{"compound": "GeOsSc", "space_group": "#189", "method": "r²SCAN", "mass per unit volume [g cm⁻³]": 10.61, "energy above the convex hull of competing phases [meV per atom]": -60, "cohesive energy E_c [eV per atom]": 6.04, "total density of states (TDOS) at E_F [per eV per atom]": 0.25}
{"compound": "ScGe", "space_group": "Cmcm", "method": "r²SCAN", "mass per unit volume [g cm⁻³]": 5.12, "energy above the convex hull of competing phases [meV per atom]": -40, "cohesive energy E_c [eV per atom]": 4.84, "total density of states (TDOS) at E_F [per eV per atom]": 0.47}
{"compound": "CuGaMg2S4", "space_group": "#31", "method": "r²SCAN", "mass per unit volume [g cm⁻³]": 3.12, "energy above the convex hull of competing phases [meV per atom]": 35, "cohesive energy E_c [eV per atom]": 3.91}
{"compound": "BiCY3", "space_group": "#63", "method": "r²SCAN", "mass per unit volume [g cm⁻³]": 6.65, "energy above the convex hull of competing phases [meV per atom]": -13, "cohesive energy E_c [eV per atom]": 5.17, "total density of states (TDOS) at E_F [per eV per atom]": 0.67}
{"compound": "Dy3Pr2Si4", "space_group": "#14", "method": "r²SCAN", "mass per unit volume [g cm⁻³]": 6.68, "energy above the convex hull of competing phases [meV per atom]": -29, "total density of states (TDOS) at E_F [per eV per atom]": 0.66}
{"compound": "BiCZr2", "space_group": "#194", "method": "r²SCAN", "mass per unit volume [g cm⁻³]": 8.90, "energy above the convex hull of competing phases [meV per atom]": 1, "cohesive energy E_c [eV per atom]": 6.07, "total density of states (TDOS) at E_F [per eV per atom]": 0.45}
{"compound": "AlInN2", "space_group": "#26", "method": "r2SCAN+rVV10", "mass per unit volume [g cm⁻³]": 5.56, "energy above the convex hull of competing phases [meV per atom]": 36, "cohesive energy E_c [eV per atom]": 4.87}
{"compound": "Sr6Y2Al4O15", "space_group": "C2", "method": "r²SCAN", "mass per unit volume [g cm⁻³]": 4.50, "energy above the convex hull of competing phases [meV per atom]": -10, "cohesive energy E_c [eV per atom]": 6.16}
{"compound": "Cu2Mn(AsO4)2", "space_group": "P-1", "method": "r2SCAN+U", "mass per unit volume [g cm⁻³]": 4.86, "energy above the convex hull of competing phases [meV per atom]": 21}
{"compound": "α-Sc", "method": "r2SCAN+rVV10", "mass per unit volume [g cm⁻³]": 3.02, "energy above the convex hull of competing phases [meV per atom]": -1, "cohesive energy E_c [eV per atom]": 4.21, "total density of states (TDOS) at E_F [per eV per atom]": 0.83, "lab value": "density = 2.989 g/cm³ (hexagonal close packed, 298 K), cohesive energy = 3.93 eV per atom (0 K)"}
{"compound": "thortveitite-type As2Ca2O7", "method": "r²SCAN", "mass per unit volume [g cm⁻³]": 3.59, "energy above the convex hull of competing phases [meV per atom]": 11, "cohesive energy E_c [eV per atom]": 4.94}
{"compound": "Fe2GeO4", "space_group": "Fd-3m", "method": "r2SCAN+U", "mass per unit volume [g cm⁻³]": 5.50, "energy above the convex hull of competing phases [meV per atom]": -43, "lab value": "density = 5.55 g/cm³ (spinel)"}